Calculated properties

* Rb2ZrAs2 (space group P42/mcm): HSE06 with spin-orbit coupling calculated bandgap energy 1.12 eV
* BaIrAl$_{4}$Si$_{2}$ (space group P4/mmm, #123): r2SCAN meta-GGA average volume per atom 19.2 Å³ per atom
* Ba$_{3}$GaN$_{3}$ (space group P2$_{1}$/c, #14): HSEsol calculated minimum direct energy gap 2.35 eV, calculated density 6.47 g/cm^3, ΔE vs. competing phases 46 meV per atom
* HfMnCo$_{4}$ (space group F$\bar{4}$3m, #216): phonons alone in PBEsol, with the spins held in order, at 300 K intrinsic (phonon-limited) resistivity ρ at room temperature 27.53 micro-ohm cm, mean free path of conduction electrons at room temperature limited by lattice vibrations alone 8.5 nm